[HSE06] In4BSb5 (Imm2, no. 44) (remark: doubtful: it includes the strain energy of another functional's geometry): E_form = 0.00 eV per atom
[r2SCAN] CdZnSn2Sb4 (I-4, no. 82): E_form = -0.09 eV per atom
[r2SCAN+D3(BJ)-ATM] K2Li2HfTe4 (C222, no. 21): E_form = -1.17 eV per atom
[PBEsol] Rb2ThBr2I4 (C2/m, no. 12): E_form = -1.69 eV per atom
[RPA@r2SCAN] MgTaN2 (P4/mmm, no. 123): E_form = -1.18 eV per atom
[PBEsol] BeHg4S4Te (R3m, no. 160): E_form = -0.23 eV per atom
[r2SCAN] Ta4RuCo (I422, no. 97): E_form = -0.15 eV per atom
[HSE06] SrZrF6 (Fm-3m, no. 225): E_form = -4.04 eV per atom
[PBEsol] KNaCdSnS4 (I-4, no. 82): E_form = -0.84 eV per atom
[MS-B86bl] SnSi3O8 (Pmmm, no. 47): E_form = -2.11 eV per atom
[PET-OMat-S (machine-learned potential)] CaZn3Ge (I4mm, no. 107): E_form = -0.34 eV per atom
[r2SCAN] Mg5CdO6 (P-3m1, no. 164): E_form = -2.65 eV per atom
[LDA] HgHI (P1) (remark: doubtful: it includes the strain energy of another functional's geometry): E_form = -0.31 eV per atom
[RPA@r2SCAN] PbSnO3 (R-3c, no. 167) (remark: doubtful: it includes the strain energy of another functional's geometry): E_form = -1.62 eV per atom
[LDA] Ta3VW4 (Cmmm, no. 65) (remark: doubtful: it includes the strain energy of another functional's geometry): E_form = -0.04 eV per atom
[PET-OMAD-S (machine-learned potential)] stannite Cu2HgSiTe4 (I-42m, no. 121): E_form = -0.07 eV per atom